niobium diboride (NbB2) in P6/mmm, #191, Ir diffusion via vacancies, substitutional on the Nb site, paired with V_Nb
functional: PBEsol on r2SCAN geometries
remark: not checked against measurements
vacancy–solute binding energy, positive for attraction: 0.20 eV

niobium mononitride (NbN) in P-6m2, #187, Ti diffusion via vacancies, substitutional on the Nb site, paired with V_Nb
functional: PBEsol on r2SCAN geometries
remark: not checked against measurements
vacancy–solute binding energy, positive for attraction: 0.11 eV

TiSi2 in Fddd, Be migration by the vacancy mechanism, on Si's site, paired with a vacancy of Si, axes a < b < c
functional: RPBE on r2SCAN geometries
remark: not checked against measurements
vacancy–solute binding energy, positive for attraction: 0.01 eV

Ta2AlC in P63/mmc, #194, Na diffusion via vacancies, substitutional on the Al site, paired with V_Al
functional: PBEsol on r2SCAN geometries
remark: not checked against measurements
vacancy–solute binding energy, positive for attraction: -0.11 eV

OsAl in Pm-3m, #221, La diffusion via vacancies, substitutional on the Al site, paired with V_Al
functional: RPBE on r2SCAN geometries
remark: not checked against measurements; in the lowest pair an atom of Os has filled the Al vacancy and left its own site empty
vacancy–solute binding energy, positive for attraction: 1.32 eV

vanadium mononitride (VN) in P-6m2, #187, Ga diffusion via vacancies, on the V sublattice, in a pair with one V vacancy
functional: r2SCAN
remark: not checked against measurements; a structure wasn't relaxed in its final electronic state
vacancy–solute binding energy, positive for attraction: 0.63 eV

Ru2Al3 in I4/mmm, Sb migration by the vacancy mechanism, on Al's site, paired with a vacancy of Al
functional: r2SCAN
remark: not checked against measurements
vacancy–solute binding energy, positive for attraction: 0.72 eV

MoC in P-6m2, Na migration by the vacancy mechanism, on Mo's site, paired with a vacancy of Mo
functional: PBEsol on r2SCAN geometries
remark: not checked against measurements; the host rearranges differently round the pair and the lone vacancy
vacancy–solute binding energy, positive for attraction: 1.40 eV

zirconium monocarbide (ZrC) in Fm-3m, #225, Rh diffusion via vacancies, substitutional on the C site, paired with V_C
functional: RPBE on r2SCAN geometries
remark: not checked against measurements
vacancy–solute binding energy, positive for attraction: 0.30 eV

tungsten semicarbide (W2C) in P-31m, #162, Sn diffusion via vacancies, substitutional on the W site, paired with V_W
functional: optB86b-vdW on r2SCAN geometries
remark: not checked against measurements; the host rearranges differently round the pair and the lone vacancy
vacancy–solute binding energy, positive for attraction: 1.46 eV

TiC in Fm-3m, Ca migration by the vacancy mechanism, on Ti's site, paired with a vacancy of Ti
functional: r2SCAN
remark: not checked against measurements
vacancy–solute binding energy, positive for attraction: 1.72 eV

pentatitanium trisilicide (Ti5Si3) in P63/mcm, #193, Fe diffusion via vacancies, substitutional on the Ti site, paired with V_Ti
functional: RPBE on r2SCAN geometries
remark: not checked against measurements
vacancy–solute binding energy, positive for attraction: 0.01 eV

rhodium silicide (RhSi) in Pnma, #62, Nb diffusion via vacancies, Rh sublattice, paired with V_Rh, lattice parameters b < a < c
functional: r2SCAN
remark: not checked against measurements; may not be converged with the cell's size
vacancy–solute binding energy, positive for attraction: 0.32 eV

rhodium aluminide (RhAl) in Pm-3m, #221, Zr diffusion via vacancies, substitutional on the Rh site, paired with V_Rh
functional: optB86b-vdW on r2SCAN geometries
remark: not checked against measurements; may not be converged with the cell's size
vacancy–solute binding energy, positive for attraction: 0.28 eV

IrAl in Pm-3m, #221, Ti diffusion via vacancies, substitutional on the Al site, paired with V_Al
functional: optB86b-vdW on r2SCAN geometries
remark: not checked against measurements
vacancy–solute binding energy, positive for attraction: 0.06 eV

cobalt disilicide (CoSi2) in Fm-3m, #225, Cr diffusion via vacancies, substitutional on the Co site, paired with V_Co
functional: PBEsol on r2SCAN geometries
remark: not checked against measurements
vacancy–solute binding energy, positive for attraction: 1.29 eV